Simulation summary

monoclinic ordered Ta1.5Nb0.5O5 [Pm, monoclinic] by MACE-MPA-0 (machine-learned potential) => energy relative to the composition-weighted average of Ta2O5 and Nb2O5 in their Pbam forms -0.355 meV atom⁻¹